{"compound": "Ge2AsTe6", "space_group": "C2/c", "system": "(021) surface", "method": "r2SCAN+rVV10", "remark": "perhaps lowered by a distortion", "surface formation energy [J m⁻²]": 0.35}
{"compound": "X2-LSO (20-1) surface", "method": "DFT (r2SCAN)", "surface formation energy [J m⁻²]": 1.19}
{"compound": "lutetium copper sulfide (LuCuS2)", "space_group": "P63/mmc, hexagonal", "system": "(0001) surface plane", "method": "DFT (r2SCAN)", "remark": "may be polar", "surface formation energy [J m⁻²]": 1.65}
{"compound": "mercury cadmium sulfide (HgCd2S3)", "space_group": "Cc, monoclinic", "system": "(13-3) surface plane", "method": "DFT (r2SCAN)", "surface formation energy [J m⁻²]": 0.39}
{"compound": "lanthanum gold silicide (LaAu3Si2)", "space_group": "C2/m, monoclinic", "system": "(11-2) surface plane", "method": "DFT (r2SCAN)", "surface formation energy [J m⁻²]": 0.87}
{"compound": "samarium thallium hydride (Sm2TlH2)", "space_group": "I4/mmm, tetragonal", "system": "(103) surface plane", "method": "DFT (r2SCAN)", "surface formation energy [J m⁻²]": 0.98}
{"compound": "AgGaTeSe (20-1) surface", "space_group": "Cc, monoclinic", "method": "r2SCAN+rVV10", "surface formation energy [J m⁻²]": 0.43}
{"compound": "cesium praseodymium sulfide (CsPrS2)", "space_group": "P63/mmc, hexagonal", "system": "(10-11) surface plane", "method": "r2SCAN+rVV10", "surface formation energy [J m⁻²]": 0.64}